compound	space group	method	rms vibrational amplitude of Y in the a direction at 298 K [Å]	r.m.s. amplitude of vibration of yttrium parallel to the b axis at 298 K [Å]	Y c-axis RMS displacement at 298 K [Å]	rms vibrational amplitude of Ta in the a direction at 298 K [Å]	r.m.s. amplitude of vibration of tantalum parallel to the b axis at 298 K [Å]	Ta c-axis RMS displacement at 298 K [Å]
Y₃TaO₇	C222₁	DFT-r2SCAN	0.075	0.071	0.066	0.064	0.055	0.055